Mg2RuGa3 (R-3m, rhombohedral) (-1% biaxial strain in the (0001) plane) was studied in HSE06, where its lowest optical phonon at the zone centre (negative if imaginary) equals 58.36 cm⁻¹.
Ca2AuPd (P4/mmm, tetragonal) was studied in r²SCAN, where its density equals 7.031 g/cm³, its mean distance to the nearest neighbour equals 3.087 Å, its lattice constant a equals 5.022 Å, its lattice constant c equals 3.592 Å and its mean distance from the Pd site to its 8 nearest neighbours equals 3.087 Å.